Q: What does r²SCAN-L give for a Hg substitutional on In in Ag1 Cu1 Ga1 In1 Se4 in I-4, #82 (site fraction 1/4) (remark: doubtful: it includes the strain energy of another functional's geometry)?
A: The substitution energy is 1.5 eV.